Calculated properties

crystalline CdTi on amorphous Al2O3 with 2 O/nm² between them by r2SCAN (remark: a learned potential made the glass; this method failed its lab check) → Φ_m,eff 3.879 eV
cubic LaSe (100)/hexagonal Li3As (10-11) interface by r²SCAN+rVV10 (remark: this method failed a lab check: work of separation) → W_sep 0.89 J/m^2